GaNiZr$_4$ (space group I422)
functional: GGA-PBEsol
elastic tensor component C$_{33}$: 145.1 GPa
elastic tensor component C$_{44}$: 24.33 GPa
Poisson's ratio (Voigt–Reuss–Hill average): 0.409
polycrystalline longitudinal elastic wave velocity v$_l$: 4.568 km s⁻¹
transverse sound velocity v$_t$ of the polycrystalline aggregate: 1.788 km s⁻¹
elastic-constant Debye temperature T$_D$: 227.6 K

AuCsS$_2$ (space group P4/mbm)
functional: DFT-LDA
elastic tensor component C$_{33}$: 119.9 GPa
elastic tensor component C$_{44}$: 17.87 GPa
highest zone-center phonon frequency of the computed cell: 331.0 cm^-1
Poisson's ratio (Voigt–Reuss–Hill average): 0.302
polycrystalline longitudinal elastic wave velocity v$_l$: 2.965 km s⁻¹
transverse sound velocity v$_t$ of the polycrystalline aggregate: 1.578 km s⁻¹

AlZn$_2$AgSc$_4$ (space group R-3m)
functional: GGA-PBEsol
elastic tensor component C$_{33}$: 178.9 GPa
elastic tensor component C$_{44}$: 38.51 GPa
Poisson's ratio (Voigt–Reuss–Hill average): 0.284
polycrystalline longitudinal elastic wave velocity v$_l$: 5.340 km s⁻¹
transverse sound velocity v$_t$ of the polycrystalline aggregate: 2.932 km s⁻¹
elastic-constant Debye temperature T$_D$: 367.3 K

Al$_3$Pd$_2$Nb (space group P4/mmm)
functional: GGA-PBEsol
elastic tensor component C$_{33}$: 184.2 GPa
elastic tensor component C$_{44}$: 102.2 GPa
Poisson's ratio (Voigt–Reuss–Hill average): 0.339
polycrystalline longitudinal elastic wave velocity v$_l$: 5.824 km s⁻¹
transverse sound velocity v$_t$ of the polycrystalline aggregate: 2.875 km s⁻¹
elastic-constant Debye temperature T$_D$: 391.0 K

PtPd3Cu3 (space group R-3)
functional: GGA-PBEsol
elastic tensor component C$_{33}$: 322.9 GPa
elastic tensor component C$_{44}$: 50.84 GPa
Poisson's ratio (Voigt–Reuss–Hill average): 0.367
polycrystalline longitudinal elastic wave velocity v$_l$: 4.691 km s⁻¹
transverse sound velocity v$_t$ of the polycrystalline aggregate: 2.150 km s⁻¹
elastic-constant Debye temperature T$_D$: 304.1 K

Zn$_2$Ni$_2$NbTi (space group P-3m1)
functional: GGA-PBEsol
elastic tensor component C$_{33}$: 315.3 GPa
elastic tensor component C$_{44}$: 54.68 GPa
Poisson's ratio (Voigt–Reuss–Hill average): 0.305
polycrystalline longitudinal elastic wave velocity v$_l$: 5.791 km s⁻¹
transverse sound velocity v$_t$ of the polycrystalline aggregate: 3.069 km s⁻¹
elastic-constant Debye temperature T$_D$: 432.8 K

Nb4W5Mo (space group P4/mmm)
functional: GGA-PBEsol
elastic tensor component C$_{33}$: 432.5 GPa
elastic tensor component C$_{44}$: 83.50 GPa
Poisson's ratio (Voigt–Reuss–Hill average): 0.330
polycrystalline longitudinal elastic wave velocity v$_l$: 5.280 km s⁻¹
transverse sound velocity v$_t$ of the polycrystalline aggregate: 2.661 km s⁻¹
elastic-constant Debye temperature T$_D$: 350.5 K

Cu$_5$NiRu$_2$ (space group P3m1)
functional: GGA-PBEsol
elastic tensor component C$_{33}$: 339.0 GPa
elastic tensor component C$_{44}$: 61.74 GPa
Poisson's ratio (Voigt–Reuss–Hill average): 0.339
polycrystalline longitudinal elastic wave velocity v$_l$: 5.532 km s⁻¹
transverse sound velocity v$_t$ of the polycrystalline aggregate: 2.728 km s⁻¹
elastic-constant Debye temperature T$_D$: 398.9 K

NiPdGe (space group P-62m)
functional: GGA-PBEsol
elastic tensor component C$_{33}$: 211.2 GPa
elastic tensor component C$_{44}$: 89.49 GPa
Poisson's ratio (Voigt–Reuss–Hill average): 0.376
polycrystalline longitudinal elastic wave velocity v$_l$: 5.082 km s⁻¹
transverse sound velocity v$_t$ of the polycrystalline aggregate: 2.269 km s⁻¹
elastic-constant Debye temperature T$_D$: 322.8 K

NbTiSe (space group P4/nmm)
functional: rVV10
elastic tensor component C$_{33}$: 62.19 GPa
elastic tensor component C$_{44}$: 22.02 GPa
Poisson's ratio (Voigt–Reuss–Hill average): 0.254

ScTi2Fe3 (space group P4/mmm)
functional: GGA-PBEsol
elastic tensor component C$_{33}$: 332.8 GPa
elastic tensor component C$_{44}$: 65.05 GPa
Poisson's ratio (Voigt–Reuss–Hill average): 0.294
polycrystalline longitudinal elastic wave velocity v$_l$: 6.651 km s⁻¹
transverse sound velocity v$_t$ of the polycrystalline aggregate: 3.594 km s⁻¹
elastic-constant Debye temperature T$_D$: 507.4 K

NbSiSb (space group P4/nmm)
functional: GGA-PBEsol
elastic tensor component C$_{33}$: 276.6 GPa
elastic tensor component C$_{44}$: 114.8 GPa
Poisson's ratio (Voigt–Reuss–Hill average): 0.202
polycrystalline longitudinal elastic wave velocity v$_l$: 6.246 km s⁻¹
transverse sound velocity v$_t$ of the polycrystalline aggregate: 3.816 km s⁻¹
elastic-constant Debye temperature T$_D$: 479.7 K

CaSr$_2$BaSb$_2$O (space group I4mm)
functional: r²SCAN
elastic tensor component C$_{33}$: 45.87 GPa
elastic tensor component C$_{44}$: 21.11 GPa
excess enthalpy over a mechanical mixture of I4mm BaSr$_3$Sb$_2$O and I4mm BaCa$_3$Sb$_2$O: 47.96 meV atom⁻¹
Poisson's ratio (Voigt–Reuss–Hill average): 0.231
polycrystalline longitudinal elastic wave velocity v$_l$: 3.852 km s⁻¹
transverse sound velocity v$_t$ of the polycrystalline aggregate: 2.278 km s⁻¹

PtHf$_6$Te$_2$ (space group P-62m)
functional: GGA-PBEsol
elastic tensor component C$_{33}$: 189.1 GPa
elastic tensor component C$_{44}$: 67.43 GPa
Poisson's ratio (Voigt–Reuss–Hill average): 0.316
polycrystalline longitudinal elastic wave velocity v$_l$: 4.001 km s⁻¹
transverse sound velocity v$_t$ of the polycrystalline aggregate: 2.076 km s⁻¹
elastic-constant Debye temperature T$_D$: 252.6 K

Al$_5$Sc$_4$Ba (space group P4/mmm)
functional: GGA-PBEsol
elastic tensor component C$_{33}$: 92.74 GPa
elastic tensor component C$_{44}$: 65.90 GPa
Poisson's ratio (Voigt–Reuss–Hill average): 0.318

TiZr$_2$HfN$_4$ (space group P4mm)
functional: GGA-PBEsol
elastic tensor component C$_{33}$: 593.7 GPa
elastic tensor component C$_{44}$: 130.5 GPa
Poisson's ratio (Voigt–Reuss–Hill average): 0.247
polycrystalline longitudinal elastic wave velocity v$_l$: 7.574 km s⁻¹
transverse sound velocity v$_t$ of the polycrystalline aggregate: 4.391 km s⁻¹
elastic-constant Debye temperature T$_D$: 649.1 K